formula  system  functional  remark  result
Si<sub>0.5</sub>Ge<sub>0.5</sub> (100) with each dimer carrying OH on its Si atom and H on its Ge atom, alternating from one side of the row to the other  reaction O-H* + InMe3 → O-InMe2* + CH4 (first ligand exchange), 1.22 nm² simulation cell  transition-state theory on rev-vdW-DF2//r2SCAN+rVV10  r2SCAN+rVV10 missed its lab check on barriers; one random arrangement of the alloy  log10 of the rate constant of crossing the barrier in s⁻¹ (from the adsorbed state, 300 °C) 7.7; log10 of the rate constant of crossing the barrier in s⁻¹ (from the adsorbed state, 400 °C) 8.5
β-Si<sub>3</sub>N<sub>4</sub>(0001) bearing 6.0 NH<sub>2</sub> groups and 6.0 NH groups per nm²  reaction N-H* + HfCl4 → N-HfCl3* + HCl (first ligand exchange), 1.50 nm² simulation cell  transition-state theory on ωB97M-V//r2SCAN+rVV10  r2SCAN+rVV10 missed its lab check on barriers; a higher saddle may lie on the way; a lower path may exist; the products lie above the transition state; this method's largest rise lies between other states  log10 of the rate constant of crossing the barrier in s⁻¹ (from the adsorbed state, 100 °C) 3.7; log10 of the rate constant of crossing the barrier in s⁻¹ (from the adsorbed state, 200 °C) 5.7; log10 of the rate constant of crossing the barrier in s⁻¹ (from the adsorbed state, 300 °C) 6.9; log10 of the rate constant of crossing the barrier in s⁻¹ (from the adsorbed state, 400 °C) 7.9
wurtzite ZnO(10-10) surface, hydroxylated to 3.0 terminal OH nm⁻² and 3.0 bridging OH nm⁻², with 3.0 H<sub>2</sub>O nm⁻²  reaction O-H* + AlMe3 → O-AlMe2* + CH4 (first ligand exchange), 1.34 nm² simulation cell  transition-state theory on rev-vdW-DF2//r2SCAN+rVV10  r2SCAN+rVV10 missed its lab check on barriers  log10 of the rate constant of crossing the barrier in s⁻¹ (from the adsorbed state, 100 °C) 8.1; log10 of the rate constant of crossing the barrier in s⁻¹ (from the adsorbed state, 200 °C) 9.2; log10 of the rate constant of crossing the barrier in s⁻¹ (from the adsorbed state, 300 °C) 9.9; log10 of the rate constant of crossing the barrier in s⁻¹ (from the adsorbed state, 400 °C) 10.4
amorphous SiO2 with 2.1 OSiMe3 and 2.1 OH per nm²  etch step (*O)3Si(OH) + HF(g) + NH3(g) → (*O)3SiF + H2O(g) + NH3(g) (HF replacing OH, with NH3 as the proton's relay), at the Si that starts bonded to O at 1.60, O at 1.61, O at 1.62 and O at 1.65 Å, whose 1.62 Å bond breaks, 1.45 nm² cell  transition-state theory on RPBE//r2SCAN+rVV10  r2SCAN+rVV10 missed its lab check on barriers; a proton is already shared or passed in the adsorbed state; one patch of a glass that a learned potential made; one site of one small amorphous model  log10 of the rate constant of crossing the barrier in s⁻¹ (from the adsorbed state, 25 °C) -5.2; log10 of the rate constant of crossing the barrier in s⁻¹ (from the adsorbed state, 250 °C) 2.5
Ta(110) with 3.3 Br per nm² on its terrace  etch step *TaBr + *Br → TaBr2(g) (the Ta is an adatom, and takes Br from the terrace), 1.23 nm² cell  transition-state theory on rev-vdW-DF2//r2SCAN+rVV10  not checked against measurements; its electronic state is in doubt; the products lie above the transition state; the saddle may be that of another motion  log10 of the rate constant of crossing the barrier in s⁻¹ (25 °C) 4.5; log10 of the rate constant of crossing the barrier in s⁻¹ (250 °C) 8.1; log10 of the rate constant of crossing the barrier in s⁻¹ (600 °C) 10.0
bare InP(110)  reaction H2O → OH* + H* (dissociative adsorption), 1.47 nm² cell  transition-state theory on HSE06-D3(BJ)//r2SCAN+rVV10  r2SCAN+rVV10 missed its lab check on barriers  log10 of the rate constant of crossing the barrier in s⁻¹ (from the adsorbed state, 400 °C) 1.3
adsorbate-free Ag(111)  reaction WCl5 → WCl4* + Cl* (dissociative adsorption), 1.15 nm² simulation cell  transition-state theory on r2SCAN+rVV10  this method missed its lab check on barriers  log10 of the rate constant of crossing the barrier in s⁻¹ (from the adsorbed state, 100 °C) 7.4; log10 of the rate constant of crossing the barrier in s⁻¹ (from the adsorbed state, 200 °C) 8.5; log10 of the rate constant of crossing the barrier in s⁻¹ (from the adsorbed state, 300 °C) 9.2; log10 of the rate constant of crossing the barrier in s⁻¹ (from the adsorbed state, 400 °C) 9.7
Si(100)-(2×1):Cl with one Cl on each dimer atom  etch step (*Ge)SiCl3 + *Si-Cl → *Ge-*Si + SiCl4(g), where the two that stay were already bonded before the step (SiCl4 leaving, with a neighbour's Cl; once the site has reacted with 2 Cl2; Ge in place of two of the site's Si neighbours), in-plane supercell area: 1.18 nm2  transition-state theory on rev-vdW-DF2//r2SCAN+rVV10  r2SCAN+rVV10 missed its lab check on barriers; includes the strain of a crowded layer  log10 of the rate constant of crossing the barrier in s⁻¹ (25 °C) 9.1; log10 of the rate constant of crossing the barrier in s⁻¹ (250 °C) 11.0; log10 of the rate constant of crossing the barrier in s⁻¹ (600 °C) 12.1
otherwise bare GaAs(110)  reaction Cl* + H* → HCl(g) (recombinative desorption) at two bonded surface atoms (Ga-Cl and As-H), 1.35 nm² simulation cell  transition-state theory on rev-vdW-DF2//r2SCAN+rVV10  r2SCAN+rVV10 missed its lab check on barriers  log10 of the rate constant of crossing the barrier in s⁻¹ (400 °C) 4.1; log10 of the rate constant of crossing the barrier in s⁻¹ (550 °C) 5.7; log10 of the rate constant of crossing the barrier in s⁻¹ (700 °C) 6.9
MoS<sub>2</sub> monolayer  etch step O3(g) → O (on 1 S) + O2 (near the surface, with no covalent bond to it) (O3 breaking its O-O bond), in-plane supercell area: 1.40 nm2  transition-state theory on HSE06-D3(BJ)//r2SCAN+rVV10  not checked against measurements; a spin crossing wasn't calculated; its electronic state is in doubt  log10 of the rate constant of crossing the barrier in s⁻¹ (from the adsorbed state, 25 °C) -1.5
H-covered Ge(110) surface, apart from the reacting sites  reaction GeH3* + H* → GeH2* + H2(g) (elimination from an adsorbed fragment; the group's H leaves with the other site's H) at two bonded surface atoms (Ge-GeH3 and Ge-H), 1.36 nm² simulation cell  transition-state theory on HSE06-D3(BJ)//r2SCAN+rVV10  not checked against measurements  log10 of the rate constant of crossing the barrier in s⁻¹ (300 °C) -3.6; log10 of the rate constant of crossing the barrier in s⁻¹ (400 °C) -1.1; log10 of the rate constant of crossing the barrier in s⁻¹ (500 °C) 0.8
clean Ge-terminated Si(001)-(2×1)  reaction Al (second layer) + Ge (top layer) → Al (top layer) + Ge (second layer) (direct exchange between the top two layers; the two bonded atoms swap places directly, with no adatom or vacancy to help), 2.36 nm² simulation cell  transition-state theory on r2SCAN+rVV10  not checked against measurements; the reference surface relaxed to a lower form  log10 of the rate constant of crossing the barrier in s⁻¹ (400 °C) 4.8; log10 of the rate constant of crossing the barrier in s⁻¹ (600 °C) 6.9; log10 of the rate constant of crossing the barrier in s⁻¹ (800 °C) 8.2; log10 of the rate constant of crossing the barrier in s⁻¹ (1000 °C) 9.0
θ-TaN(0001), with a full layer of NH in the places of the next N  reaction N-H* + Ta(NtBu)(NEtMe)3 → N-Ta(NtBu)(NEtMe)2* + HNEtMe (first ligand exchange), 0.89 nm² simulation cell  transition-state theory on r2SCAN+rVV10  this method missed its lab check on barriers; a higher saddle may lie on the way; crowded by its periodic images; its electronic state is in doubt  log10 of the rate constant of crossing the barrier in s⁻¹ (from the adsorbed state, 100 °C) -1.1; log10 of the rate constant of crossing the barrier in s⁻¹ (from the adsorbed state, 200 °C) 1.9; log10 of the rate constant of crossing the barrier in s⁻¹ (from the adsorbed state, 300 °C) 3.9; log10 of the rate constant of crossing the barrier in s⁻¹ (from the adsorbed state, 400 °C) 5.3
monoclinic HfO<sub>2</sub>(001) bearing 7.6 bridging OH per nm² (hydroxylated)  reaction O-H* + O-InMe2* → (O)2InMe* + CH4 (later ligand exchange; following O-H* + InMe3 → O-InMe2* + CH4; the grafted In is bonded to two O of the surface), computational cell spanning 1.06 nm^2  transition-state theory on r2SCAN+rVV10  this method missed its lab check on barriers  log10 of the rate constant of crossing the barrier in s⁻¹ (100 °C) 0.1; log10 of the rate constant of crossing the barrier in s⁻¹ (200 °C) 3.0; log10 of the rate constant of crossing the barrier in s⁻¹ (300 °C) 5.0; log10 of the rate constant of crossing the barrier in s⁻¹ (400 °C) 6.3
bare Cu2O(111)  reaction TiCl4 → TiCl3* + Cl* (dissociative adsorption), computational cell spanning 1.24 nm^2  transition-state theory on rev-vdW-DF2//r2SCAN+rVV10  r2SCAN+rVV10 missed its lab check on barriers; other bonds change too  log10 of the rate constant of crossing the barrier in s⁻¹ (from the adsorbed state, 100 °C) 8.2; log10 of the rate constant of crossing the barrier in s⁻¹ (from the adsorbed state, 200 °C) 9.3; log10 of the rate constant of crossing the barrier in s⁻¹ (from the adsorbed state, 300 °C) 10.0; log10 of the rate constant of crossing the barrier in s⁻¹ (from the adsorbed state, 400 °C) 10.5
GaP(001)-(2×4) with mixed dimers and no other adsorbates  reaction AsH2C(CH3)3(g) + CH3* → AsHC(CH3)3* + CH4(g) (exchange with a surface group; the molecule's H atom bonds to the surface group's C atom, and the rest of the molecule stays on the surface) at a surface Ga atom, hydrogen attached to an adjacent phosphorus atom, in-plane cell area 2.36 nm²  transition-state theory on HSE06-D3(BJ)//r2SCAN+rVV10  not checked against measurements; the barrier may be largely the molecule's release from another site  log10 of the rate constant of crossing the barrier in s⁻¹ (from the adsorbed state, 400 °C) -1.9; log10 of the rate constant of crossing the barrier in s⁻¹ (from the adsorbed state, 550 °C) 0.7; log10 of the rate constant of crossing the barrier in s⁻¹ (from the adsorbed state, 700 °C) 2.5
hydroxylated α-Al<sub>2</sub>O<sub>3</sub>(0001), with 15.3 bridging OH per nm²  reaction O-AlMe(OiPr)* + N2O → O-Al(OMe)(OiPr)* + N2 (oxidant's insertion; following O-H* + AlMe2(OiPr) → O-AlMe(OiPr)* + CH4; the grafted Al is bonded to one O and one OH of the surface), computational cell spanning 1.37 nm^2  transition-state theory on rev-vdW-DF2//r2SCAN+rVV10  not checked against measurements  log10 of the rate constant of crossing the barrier in s⁻¹ (from the adsorbed state, 300 °C) 0.4; log10 of the rate constant of crossing the barrier in s⁻¹ (from the adsorbed state, 400 °C) 2.0
AlN(10-10) surface with every top-layer Al capped by one NH<sub>2</sub> and every top-layer N capped by one H  reaction N-AlMe(OiPr)* + N2H4 → N-Al(OiPr)(NHNH2)* + CH4 (co-reactant's ligand exchange; following N-H* + AlMe2(OiPr) → N-AlMe(OiPr)* + CH4; the grafted Al is bonded to one N and one NH2 of the surface), 0.93 nm² simulation cell  transition-state theory on HSE06-D3(BJ)//r2SCAN+rVV10  r2SCAN+rVV10 missed its lab check on barriers; a higher saddle may lie on the way; a lower path may exist  log10 of the rate constant of crossing the barrier in s⁻¹ (from the adsorbed state, 300 °C) -1.4; log10 of the rate constant of crossing the barrier in s⁻¹ (from the adsorbed state, 400 °C) 0.7
clean InAs(111)B-2×2  reaction AsH2C(CH3)3(g) → AsHC(CH3)3* + H* (dissociative adsorption) at two atoms of one trimer (bare As and bare As), 1.92 nm² cell  transition-state theory on ωB97M-V//r2SCAN+rVV10  r2SCAN+rVV10 missed its lab check on barriers  log10 of the rate constant of crossing the barrier in s⁻¹ (from the adsorbed state, 400 °C) -4.6; log10 of the rate constant of crossing the barrier in s⁻¹ (from the adsorbed state, 550 °C) -1.4; log10 of the rate constant of crossing the barrier in s⁻¹ (from the adsorbed state, 700 °C) 0.8
hydroxylated (0001) slab of hexagonal La<sub>2</sub>O<sub>3</sub> bearing 10.0 OH per square nanometer of surface  reaction O-H* + ZrCl4 → O-ZrCl3* + HCl (first ligand exchange), 1.20 nm² simulation cell  transition-state theory on rev-vdW-DF2//r2SCAN+rVV10  r2SCAN+rVV10 missed its lab check on barriers; a higher saddle may lie on the way; the products lie above the transition state  log10 of the rate constant of crossing the barrier in s⁻¹ (from an intermediate, 100 °C) 3.0; log10 of the rate constant of crossing the barrier in s⁻¹ (from an intermediate, 200 °C) 5.2; log10 of the rate constant of crossing the barrier in s⁻¹ (from an intermediate, 300 °C) 6.7; log10 of the rate constant of crossing the barrier in s⁻¹ (from an intermediate, 400 °C) 7.7
otherwise bare GaAs(110)  reaction CH3* + H* → CH4(g) (recombinative desorption) at two bonded surface atoms (Ga-CH3 and Bi-H), 1.35 nm² simulation cell  transition-state theory on rev-vdW-DF2//r2SCAN+rVV10  r2SCAN+rVV10 missed its lab check on barriers  log10 of the rate constant of crossing the barrier in s⁻¹ (400 °C) 6.8; log10 of the rate constant of crossing the barrier in s⁻¹ (550 °C) 7.9; log10 of the rate constant of crossing the barrier in s⁻¹ (700 °C) 8.6
clean In<sub>2</sub>O<sub>3</sub>(111), bixbyite (D5_3) structure  ligand transfer O* + SiF4 → O-SiF3* + F*, which hands F to a top In atom (originally bonded to 5 O), in-plane supercell area: 1.78 nm2  transition-state theory on ωB97M-V//r2SCAN+rVV10  not checked against measurements; a higher saddle may lie on the way; the ligand ends on another atom; the saddle covers only a later part of the step  log10 of the rate constant of crossing the barrier in s⁻¹ (from the adsorbed state, 150 °C) 7.2; log10 of the rate constant of crossing the barrier in s⁻¹ (from the adsorbed state, 250 °C) 8.4; log10 of the rate constant of crossing the barrier in s⁻¹ (from the adsorbed state, 350 °C) 9.2
hydroxylated rutile SnO2(110), with 4.7 terminal OH and 4.7 bridging OH per nm²  etch step *Sn + *OH + HF(g) + HF(g) → *Sn-F + HF(g) + H2O(g) (HF turning OH into H2O, with a second HF as the proton's relay), lateral cell size: 1.29 nm²  transition-state theory on RPBE//r2SCAN+rVV10  not checked against measurements; sensitive to the slab's thickness  log10 of the rate constant of crossing the barrier in s⁻¹ (from the adsorbed state, 25 °C) -7.0; log10 of the rate constant of crossing the barrier in s⁻¹ (from the adsorbed state, 250 °C) 1.0; log10 of the rate constant of crossing the barrier in s⁻¹ (from the adsorbed state, 600 °C) 5.2
Ti(0001) at a terrace loading of 3.4 Cl/nm²  etch step *TiCl2 + *Cl → TiCl3(g) (the Ti is an adatom, and takes Cl from the terrace), in-plane supercell area: 1.19 nm2  transition-state theory on r2SCAN+rVV10  not checked against measurements; r2SCAN+rVV10's magnetism here may be an artefact; the products lie above the transition state  log10 of the rate constant of crossing the barrier in s⁻¹ (from an intermediate, 25 °C) 0.1; log10 of the rate constant of crossing the barrier in s⁻¹ (from an intermediate, 250 °C) 5.7; log10 of the rate constant of crossing the barrier in s⁻¹ (from an intermediate, 600 °C) 8.7
otherwise bare InN(11-20)  reaction C2H5* + H* → C2H6(g) (recombinative desorption) at two bonded surface atoms (In-C2H5 and N-H), 1.40 nm² simulation cell  transition-state theory on HSE06-D3(BJ)//r2SCAN+rVV10  r2SCAN+rVV10 missed its lab check on barriers  log10 of the rate constant of crossing the barrier in s⁻¹ (400 °C) -1.2; log10 of the rate constant of crossing the barrier in s⁻¹ (550 °C) 1.4; log10 of the rate constant of crossing the barrier in s⁻¹ (700 °C) 3.2